Computed values

| compound | space group | functional | remark | bulk modulus B0 [GPa] |
|---|---|---|---|---|
| TiPdNiSn | F4̄3m, #216 | HSE | - | 168 |
| SnHgS₂ | R3m, #160 | PET-OMAD-S (machine-learned potential) | - | 41 |
| ordered Cd₀.₃₇₅Hg₀.₂₅Zn₀.₃₇₅S | P3m1, #156 | GGA-PBEsol | - | 65 |
| ordered AlP₀.₂As₀.₈ | I4̄m2, #119 | PET-OMAD-S+D3(BJ) (machine-learned potential) | - | 76 |
| ordered HgS₀.₂Te₀.₈ | Imm2, #44 | Stillinger-Weber (force field) | - | 47 |
| Pd₆HfSn | Fm3̄m, #225 | LDA | - | 210 |
| Ta₂ZrVN₄ | P4mm, #99 | GGA-PBEsol | not the ground state; doubtful | 316 |
| KSrSb | P4/nmm, #129 | rVV10 | - | 16 |